{"compound": "N dangling bond (backed by three Ga) with added H near the interface of SiO2 on GaN(1-100)", "system": "located in GaN, interface 2 at a distance of 0.9 Å", "method": "HISS", "remark": "one site in one model; shallow levels aren't counted; a lower structure may be missing", "stable charge across the gap of GaN [e]": 0.00}
{"compound": "Ga dangling bond (backed by three N) with added OH near the interface of Al2SiO5 on GaN(0001)", "system": "in the GaN, 0.8 Å away from interface 1 with Al₂SiO₅, gallium face (0001)", "method": "HSE06", "remark": "one site in one model; shallow levels aren't counted; a lower structure may be missing; the passivant also bonds to other atoms", "stable charge across the gap of GaN [e]": 0.00}
{"compound": "interstitial hydrogen close to the interface between Al₂O₃ and GaN(0001)", "system": "a-Al₂O₃ on Ga-face GaN(0001), interface 1, 5.1 Å into the a-Al₂O₃, 1 O neighbours for q = +1, 1 Al for q = -1", "method": "r²SCAN", "remark": "one site in one model; shallow levels aren't counted; includes a wider rearrangement of the stack", "stable charge across the gap of GaN [e]": 1}